Computed values

| compound | symmetry | system | method | remark | density of states within about 0.2 eV of the Fermi energy [states/eV per atom] |
|---|---|---|---|---|---|
| La<sub>3</sub>Ni<sub>3</sub>Ge<sub>2</sub>(001) | Cmcm | film thickness 7.9 Å | HSE06 | - | 0.562 |
| MgZr<sub>3</sub>Pt<sub>2</sub>PdAl<sub>2</sub>(010) | Amm2 | film thickness 6.2 Å | LDA | doubtful | 1.095 |
| Sr3MgIn | Cmcm | (010) surface, 11.0 Å film | HSE06 | - | 0.633 |
| Sc<sub>5</sub>PdGa<sub>4</sub> | P4/mmm | - | BEEF-vdW | - | 0.463 |
| PbCdSnTe3 | Imm2 | - | vdW-DF2 | - | 0.195 |
| Sc<sub>3</sub>Pd<sub>2</sub>Zn(110) | P4/mmm | film thickness 9.3 Å | HSE06 | - | 0.579 |
| Ti<sub>4</sub>SiC<sub>2</sub>Sb(11-20) | P-6m2 | film thickness 4.7 Å | vdW-DF | - | 0.635 |
| Ti<sub>2</sub>PdNi<sub>2</sub>(100) | P4/mbm | film thickness 13.5 Å | PBEsol | - | 0.767 |
| Zr<sub>3</sub>Ti<sub>2</sub>Zn(110) | P4/mmm | film thickness 4.3 Å | LDA | - | 1.149 |
| CoPt<sub>2</sub>Al<sub>4</sub>(0001) | R-3m | film thickness 20.3 Å | HSE06 | doubtful: the average over energy may be far from the value at the Fermi level itself, and can even change the other way | 0.129 |
| YCuP | I41md | - | HSE06 | - | 0.339 |
| ZnSnBi<sub>2</sub> | I-42d | - | HSE12s | - | 0.023 |